With LDA, we obtain for wurtzite AlN with B on 8.33% of the cation sites ((0001) film at -3% biaxial strain, one quasi-random Al44B4N48 cell, single domain) (remark: the same calculation in r2SCAN+rVV10 missed its lab check) an effective piezoelectric coefficient d33,f of a clamped film along the film normal of 2.03 pm/V.

Calculations on Ni adatom on free-standing monolayer 2H-MoSe2 with dielectric-dependent range-separated hybrid r²SCAN (remark: such values missed their lab check) yield an E(+1/0) - E_VBM of 0.53 eV, an E_CBM - E(+1/0) of 1.91 eV and a charge-state transition energy E(+1/0) on the absolute vacuum scale of -5.46 eV.

With r²SCAN + T-matrix and Boltzmann transport, we obtain for W_In in cubic In2O3 (C2 site of the In sublattice, net charge +3, 1x10^20 defects per cm^3, ignoring scattering by free electrons and holes) (remark: this method missed its lab check on dopants that give free carriers; the defect's scattering is probably a little low) a 300 K lattice thermal conductivity with phonon MFPs boundary-limited to 20 nm of 3.17 W/(m·K), a 300 K lattice thermal conductivity with phonon MFPs boundary-limited to 100 nm of 5.01 W/(m·K) and a 300 K lattice thermal conductivity with phonon MFPs boundary-limited to 1000 nm of 8.36 W/(m·K).

With optB88-vdW//rev-vdW-DF2, we obtain for the reaction SiHI2* → SiI2* + H* on Si-terminated IrSi(011) (axes b < a < c) (remark: not checked against measurements) a ΔE_rxn (species adsorbed separately) of -0.30 eV.